Computed values

a-InGaZnO4 (cooling rate 270 K/ps), Zn atom (bonded to 3 O; 2.30 Å from the defect) at interstitial H (charge +1; as a hydroxyl; nearest metals Zn at 2.3 Å, Zn at 2.4 Å, Ga at 2.5 Å, Ga at 2.8 Å and In at 3.2 Å) | HSE06 on r2SCAN geometries (remark: such values missed their lab check; a learned potential made the glass) | ⁶⁷Zn quadrupole coupling C_Q (eQV_zz/h): 54.9 MHz